We ran r²SCAN+rVV10 on rescaled rev-vdW-DF2 geometries on a single Pd_Ir defect on a site 0.7 Å under the stepped (211) surface of Ir (remark: the same calculation in rev-vdW-DF2 missed its lab check on pure metals) and found that its substitution energy (Pd taken from solid Pd, Ir returned to solid Ir) is 0.01 eV and its segregation energy (from the like site 4.6 Å deep, negative if this site is favored) is -0.45 eV.
We ran G0W0@ωB97X-D3(BJ)//ωB97X-D3(BJ) on gaseous MoClBr4 (name: tetrabromochloromolybdenum) (remark: not checked against measurements) and found that its binding energy of occupied level 13 (counted from the highest, with levels of like energy grouped) is 13.9 eV, its binding energy of occupied level 14 (counted from the highest, with levels of like energy grouped) is 14.9 eV, its binding energy of occupied level 15 (counted from the highest, with levels of like energy grouped) is 23.9 eV, its binding energy of occupied level 16 (counted from the highest, with levels of like energy grouped) is 24.5 eV and its binding energy of occupied level 17 (counted from the highest, with levels of like energy grouped) is 26.1 eV.